* MgHg2CdTe4 (I-42m), at 300 K: r2SCAN+rVV10 lattice component of thermal conductivity (κ_l) 0.70 W/m·K, lattice thermal conductivity without isotope scattering 0.70 W/m·K, phonon thermal conductivity κ_ph in grains of size 100 nm 0.52 W/m·K, lattice heat diffusivity 0.60 mm²/s, ρc_v 1.17 MJ/(m³ K), heat-capacity-weighted anharmonic linewidth-to-frequency ratio in percent 6.1
* Ba2LaInS5 (Cmc21): r2SCAN+rVV10 formation energy from the elements -2.05 eV per atom